We ran r²SCAN with HSE06 band edges on the interface between ScRh and β-Ga2O3(001) (remark: this method failed its lab check) and found that its Ec − EF at the interface is -0.15 eV and its EF − Ev at the interface is 4.34 eV.
When CsCl-type HoHg(110) deposited on β-W(110) is calculated with r²SCAN+rVV10, the interface separation energy is 3.47 J m-2, the minimum interfacial distance is 2.77 angstrom and the work function of HoHg minus that of W is -0.97 eV.
When the TaTi/amorphous ZrO2 interface is calculated with r2SCAN meta-GGA (remark: a learned potential made the glass; this method failed a lab check: effective work function on HfO₂), the effective work function (EWF) is 3.829 eV.
When PtSn4 on ZnO(10-10) is calculated with r²SCAN with HSE06 band edges (remark: this method failed its lab check), the Ec − EF at the interface is -0.09 eV and the EF − Ev at the interface is 2.59 eV.
When monoclinic Ta2O5(100) deposited on ferroelectric orthorhombic HfO2(210) is calculated with r²SCAN+rVV10 with HSE06 band edges, the VBO (Ta2O5 relative to HfO2) is -0.30 eV and the CBO (Ta2O5 relative to HfO2) is -1.65 eV.
When the interface between MoIr and AlGaSb2(110) is calculated with r²SCAN with HSE06 band edges (remark: this method failed its lab check), the Ec − EF at the interface is 0.36 eV and the EF − Ev at the interface is 0.49 eV.
When the InZr/amorphous HfO2 interface is calculated with r2SCAN meta-GGA (remark: a learned potential made the glass; this method failed a lab check: effective work function on HfO₂), the effective work function (EWF) is 3.596 eV.
We ran r²SCAN+rVV10 on cubic Laves phase ZrW2(111) deposited on cubic InSb(111)A and found that its minimum interfacial distance is 2.82 angstrom and its interfacial dipole energy is 1.10 eV.
We ran r²SCAN with HSE06 band edges on the interface between RhO2 and 3C-SiC(001) (remark: this method failed its lab check) and found that its Ec − EF at the interface is -0.12 eV and its EF − Ev at the interface is 2.34 eV.
When hexagonal Nb3S4(10-10) deposited on trigonal Ag2F(10-10) is calculated with r²SCAN+rVV10, the interface separation energy is 1.66 J m-2, the minimum interfacial distance is 2.03 angstrom and the work function of Nb3S4 minus that of Ag2F is -1.47 eV.
When cubic NbN(100) deposited on CsCl-type PrHg(100) is calculated with r²SCAN+rVV10, the interface separation energy is 1.99 J m-2, the minimum interfacial distance is 2.48 angstrom and the work function of NbN minus that of PrHg is 0.18 eV.
When Pt3Sn(111) bonded to Ti-terminated PbTiO3(100) is calculated with r²SCAN+rVV10, the separation between the metal and substrate slabs is 2.29 angstrom.
When TiO2(100) [P42/mnm] deposited on orthorhombic LaOS(201) is calculated with r²SCAN+rVV10 with HSE06 band edges, the VBO (TiO2 relative to LaOS) is -1.94 eV and the CBO (TiO2 relative to LaOS) is -1.07 eV.
When the Ba0.5Sr0.5Hf0.5Sn0.5O3/Sr0.5Pb0.5SnO3 heterojunction on a (001) Ba0.5Sr0.5Hf0.5Sn0.5O3 substrate is calculated with a dielectric-dependent hybrid with spin–orbit coupling, the VBO (Ba0.5Sr0.5Hf0.5Sn0.5O3 relative to Sr0.5Pb0.5SnO3) is -0.958 eV, the calculated energy gap of Ba0.5Sr0.5Hf0.5Sn0.5O3 is 6.613 eV and the calculated energy gap of Sr0.5Pb0.5SnO3 is 3.162 eV.
We ran HSE06 hybrid DFT on P-4m2 InGaSb2(001) [zincblende (100)] on F-43m CdSe(100), fit 3 (remark: not checked against measurements) and found that its VBO (InGaSb2 relative to CdSe) is 1.35 eV and its CBO (InGaSb2 relative to CdSe) is 0.07 eV.
When Os(0001) bonded to Ta3N5(011) is calculated with r²SCAN+rVV10 (remark: this method failed its lab check), the work of interfacial separation per unit area is 1.94 J m-2, the work of adhesion (capped at twice the metal surface energy) is 1.94 J m-2 and the equilibrium contact angle is 118 deg.